When tetragonal YAu8 (I4/mmm) is calculated with r²SCAN, the nearest neighbours (Au–Au) is 2.88 Å and the nearest neighbours (Y–Au) is 2.93 Å.
When tetragonal GaSnS2 (I4/mcm) is calculated with r²SCAN, the states at the Fermi level per eV per atom of its element (Ga 4s) is 0.093, the states at the Fermi level per eV per atom of its element (Ga 4p) is 0.050, the states at the Fermi level per eV per atom of its element (Sn 5s) is 0.052, the states at the Fermi level per eV per atom of its element (Sn 5p) is 0.58 and the states at the Fermi level per eV per atom of its element (S 3p) is 0.057.
We ran r²SCAN on tetragonal Ca2Rh4ZnGa3 (P-4m2) and found that its interband ε2 (3 eV) is 9.2 and its interband ε2 (5 eV) is 4.2.
When hexagonal Cs3Nb2I9 (P63/mmc) is calculated with r2SCAN+rVV10, the energy above hull is 0.0 meV/atom, the cohesive energy is 3.22 eV/atom, the density is 5.03 g/cm³ and the formation energy with spin-orbit coupling is -1.136 eV/atom.
We ran r²SCAN on tetragonal Cu6MnTaS8 (P-4m2) and found that its largest spin moment within a sphere is 2.27 μB.
When monoclinic NaTl2InCl4 (P2/m) is calculated with r2SCAN+rVV10 shifted to the HSE06 gap, the theoretical onset above band gap is 0.16 eV, the onset of direct absorption at 10 per μm is 3.33 eV, the direct absorption at 589 nm is 0.21 per μm and the efficiency of an ideal solar cell 0.5 μm thick by direct absorption is 17.3 %.
We ran r2SCAN shifted to the HSE06 gap+SOC on monoclinic bismuth selenide iodide (P21/m) and found that its theoretical onset above band gap is 0.18 eV, its onset of direct absorption at 10 per μm is 1.65 eV, its direct absorption at 589 nm is 20 per μm and its efficiency of an ideal solar cell 0.5 μm thick by direct absorption is 27.1 %.
When triclinic C13H9Cl2N5 (P-1) is calculated with r2SCAN+rVV10, the mean electron mass is 5.70 electron masses.